- tetragonal intermetallic ZrCdIn2 in P4/mmm: GGA-PBEsol calculated density 8.58 g/cm^3, D(E_F) 0.30 per eV per atom
- monoclinic cesium indium aluminum telluride CsIn4AlTe8 in C2/m: r2SCAN+rVV10 calculated density 5.76 g/cm^3, cohesive energy 3.06 eV/atom